DFT-PBEsol run on ordered Cd0.5Hg0.5Te (Cm) (remark: doubtful: the gap is so narrow that the bands may be crossed or inverted) finished: calculated band gap = 0.02 eV